Simulation summary

OH adsorbed on amorphous SiO2 with 4.1 OH per nm², coverage 0.69 per nm², intact
functional: HSE06-D3//r2SCAN+rVV10
remark: the same calculation in r2SCAN+rVV10 missed its lab check; distant slab atoms move, so it may depend on the cell's size; one small patch, and a learned potential made the glass; the surface is metastable, as it has a lower form; a bond of the surface opens
electronic adsorption energy ΔE$_{ads}$, exothermic negative: -0.82 eV